Simulation summary

Zn2TiPbO6 (R3) | PBEsol | electron effective mass m*: 0.38 m₀
HgTe (P42/mnm) | PBEsol | enthalpy of formation: -0.08 eV/atom [experimental value: HgTe (F-43m): formation enthalpy -33.89 kJ/mol]
Mg2CdZn3O6 (P3m1), +0.8% equibiaxial strain in (10-10) | LDA | theoretical minimum direct band gap: 1.265 eV
ordered Hg0.2Zn0.8S0.2Te0.8 (R3m), uniaxially strained by +0.5% along [1-100] | PBEsol | lowest zone-center optical phonon frequency (negative if imaginary): 19.57 cm-1
ordered MgIn0.5Ga1.5O4 (R-3m) | r2SCAN | enthalpy of formation: -2.29 eV/atom
SnPbGe2 (Pmc2_1), -1.6% equibiaxial strain in (001) | r2SCAN | N(E) within ~0.2 eV of EF: 0.073 states/eV per atom | energy difference ΔE with respect to the unstrained lattice: 5.706 meV per atom | mean in-plane stress σ∥ (positive = tensile): -1.921 GPa
Zn4OTe3 (P-43m), +3% biaxial strain parallel to (001), zero out-of-plane strain | HSE06 (remark: without LO-TO splitting) | ω_max(Γ): 300 cm-1
LaYRu4 (F-43m) | PBEsol (remark: without LO-TO splitting) | ω_max(Γ): 246 cm-1
CsNbS2 (P-6m2) | r2SCAN | atomic volume: 22.6 Å³/atom
Pb4SnTe5 (R-3m) | HSE06 | theoretical minimum direct band gap: 0.991 eV [experimental value: Pb0.8Sn0.2Te (alloy, Fm-3m): band gap 0.21 eV (300 K, p-type, electrolyte contact, near-surface region, capacitance-voltage extrapolation)]
Zr3SiS (Cmcm) | PBEsol | enthalpy of formation: -1.18 eV/atom
D022 VPd3 (I4/mmm), +2% biaxial strain in the (001) plane, other dimensions held | LDA (VWN) | net magnetic moment μ: 0.10 μB/atom
Pd9Al2In (Immm) | PBEsol (remark: doubtful: the cell and its end members may not have kept one structure) | mixing enthalpy with respect to I4/mmm Pd3In and I4/mmm Pd3Al: 3.129 meV per atom
AgBC4N4 (P-43m) | PBEsol (remark: without LO-TO splitting) | ω_max(Γ): 2298 cm-1
AgInSe2 (R-3m) | LDA | enthalpy of formation: -0.34 eV/atom [experimental value: AgInSe2 (I-42d): formation enthalpy -241.8 kJ/mol, or -0.6265 eV/atom]
Ca2SiO4 (P2_1/m) | r2SCAN | lowest zone-center optical phonon frequency (negative if imaginary): -73.35 cm-1 | mean high-frequency relative permittivity: 2.972 | isotropically averaged refractive index n(λ → ∞): 1.724 [experimental value: Ca2SiO4 (β (larnite), P21/c): refractive index 1.715 (at 589 nm)]